With LAK on r²SCAN geometries, we obtain for a Ga atom (neighbours O at 1.82, 1.85 and 1.94 Å; nearest metal Zn at 2.84 Å; 1.83 Å from the defect) with the most spin in its sphere at an O vacancy holding one H (charge 0; as H on metal; the missing O was bonded to 1 In, 1 Ga and 2 Zn; nearest metals Ga at 1.8 Å, Zn at 2.1 Å, In at 2.4 Å, Zn at 2.5 Å and Ga at 3.5 Å) in amorphous InGaZnO4 (cooled at 3 K/ps) (remark: not checked against measurements; a learned potential made the glass; it may ionize in a larger cell; the isotropic part lacks core polarization; this form is never the stable one in HSE06) an isotropic ⁶⁹Ga hyperfine coupling of 1619 MHz, a principal ⁶⁹Ga hyperfine value (smallest in size) of 1550 MHz, a principal ⁶⁹Ga hyperfine value (middle in size) of 1552 MHz and a principal ⁶⁹Ga hyperfine value (largest in size) of 1754 MHz.